Calculated properties

| Crystal | System | Method | Angle of its flight from the normal (as the HfS3 comes clear) [degrees] | Kinetic energy of its lateral motion (as the HfS3 comes clear) [eV] | Kinetic energy of its rotation and vibration (as the HfS3 comes clear) [eV] | Kinetic energy of the slab (as the HfS3 comes clear) [eV] | Largest displacement in the slab (as the HfS3 comes clear) [Å] |
|---|---|---|---|---|---|---|---|
| monoclinic HfO₂(-111) with oxygen replaced by sulfur at 6.9 per nm², starting from the clean surface | recoil ejection of Hf from the surface, PKA: Hf with 5 Hf–S bonds to the surface, depth from topmost atom: 1.21 Å, E_PKA = 16.09 eV, direction: outward normal, cell: 1.31 nm², temperature: 0 K, one trajectory | r²SCAN molecular dynamics | 21 | 0.15 | 1.44 | 0.58 | 0.71 |